DFT (PBEsol) run on ZnNiCu in No. 74, at the lattice parameters of MgNiCu finished: density of states within about 0.2 eV of the Fermi level = 0.678 states/eV per atom, Drude plasma energy (mean over directions) = 5.353 eV, resistivity times mean free path, ρλ (mean over directions) = 8.245 10⁻¹⁶ Ω m²
WC run on Fe₂CoIr₆ in No. 162, under biaxial strain of +4.5% in the (0001) plane finished: density of states within about 0.2 eV of the Fermi level = 1.071 states/eV per atom, spin polarisation near the Fermi level = -10.20 %, largest spin moment on one atom = 2.660 μB
vdW-DF-cx run on PdSnF₆ in No. 148, (0001) in-plane biaxial strain of +1.5%, no out-of-plane cell relaxation finished: density of states within about 0.2 eV of the Fermi level = 0.818 states/eV per atom
BLYP run on V₂TaSn in No. 63 finished: density of states within about 0.2 eV of the Fermi level = 0.878 states/eV per atom
DFT (PBEsol) run on BaPtZnGa2 in I-4m2 finished: density of states within about 0.2 eV of the Fermi level = 0.625 states/eV per atom, Drude plasma energy (mean over directions) = 4.605 eV, Drude plasma energy (in the basal plane) = 4.771 eV, Drude plasma energy (along c) = 4.254 eV, resistivity times mean free path, ρλ (mean over directions) = 15.37 10⁻¹⁶ Ω m², resistivity times mean free path, ρλ (in the basal plane) = 13.34 10⁻¹⁶ Ω m²
DFT (PBEsol) run on SrMgSi in No. 131 finished: density of states within about 0.2 eV of the Fermi level = 0.243 states/eV per atom, elastic constant C11 = 65.50 GPa, elastic constant C12 = 32.46 GPa, elastic constant C13 = 16.21 GPa, elastic constant C33 = 67.90 GPa, elastic constant C44 = -4.38 GPa
DFT (PBEsol) run on Ta₂Mo₅ in No. 139 finished: density of states within about 0.2 eV of the Fermi level = 0.549 states/eV per atom, shear modulus (Hill average) = 106.5 GPa, Young's modulus (Hill average) = 281.0 GPa, elastic constant C11 = 446.5 GPa, elastic constant C12 = 170.2 GPa, elastic constant C13 = 168.8 GPa
LDA+SOC run on Ta₄WRu₃ in No. 139 finished: density of states within about 0.2 eV of the Fermi level = 0.839 states/eV per atom
PBEsol+SOC run on Pd₂ZnAl in No. 123, at the lattice parameters of Pd₂AuAl finished: density of states within about 0.2 eV of the Fermi level = 0.412 states/eV per atom, mean Fermi velocity = 6.824 10⁵ m/s
AM05 run on TiRh₂Ni in No. 123 finished: density of states within about 0.2 eV of the Fermi level = 0.924 states/eV per atom, mean Fermi velocity = 3.347 10⁵ m/s
r²SCAN+SOC run on Pd₄AuIn in No. 12, under 9 GPa finished: density of states within about 0.2 eV of the Fermi level = 0.400 states/eV per atom
MS-PBEl run on Mn₂CoGa in No. 216, under biaxial strain of +1.6% in the (111) plane finished: density of states within about 0.2 eV of the Fermi level = 0.266 states/eV per atom, mean Fermi velocity = 6.321 10⁵ m/s, spin polarisation near the Fermi level = 83.76 %, largest spin moment on one atom = 3.595 μB, energy relative to the unstrained cell = 6.103 meV/atom, mean in-plane stress, positive in tension = 5.265 GPa